DFT results

A neutral aluminum monovacancy (next to 3 N) in Al5N4As in Cm, monoclinic (30-atom cell, from the pure elements) was studied in mBEEF (remark: doubtful: it includes the strain energy of another functional's geometry), where its formation energy equals 4.78 eV.

A neutral silicon monovacancy (8-fold site) in C49-titanium disilicide (30-atom cell, Ti-rich) was studied in PET-OMAD-S (machine-learned potential), where its formation energy equals 0.59 eV.

Within HSE06, a neutral copper interstitial defect in Zn3InFeO6 in R3m, rhombohedral (33-atom cell, from the pure elements) (remark: not the ground state; doubtful: it includes the strain energy of another functional's geometry) is found to have a formation energy of 4.17 eV.

Within GGA-PBEsol, a neutral gold-on-arsenic antisite in AuAsO3 in C2/m, monoclinic (30-atom cell, from the pure elements) is found to have a formation energy of 4.52 eV.

A neutral tungsten-on-molybdenum antisite (next to 4 Mo and 4 W) in NbW2Mo3 in Cmmm, orthorhombic (36-atom cell, from the pure elements) was studied in MACE-MPA-0 (machine-learned potential), where its formation energy equals -0.06 eV.

A neutral zirconium-on-hafnium antisite in HfZr2 in P6/mmm, hexagonal (36-atom cell, Zr-rich) was studied in N12 (remark: doubtful: it includes the strain energy of another functional's geometry), where its formation energy equals -0.10 eV.

Within r2SCAN+D3(BJ)-ATM, a neutral native hafnium interstitial in HfSnS4 in C2/m, monoclinic (36-atom cell, from the pure elements) is found to have a formation energy of -3.31 eV.

A neutral indium-on-arsenic antisite (next to 4 In) in In3Al2P3As2 in Imm2, orthorhombic (30-atom cell, from the pure elements) was studied in GGA-PBEsol, where its formation energy equals 2.16 eV.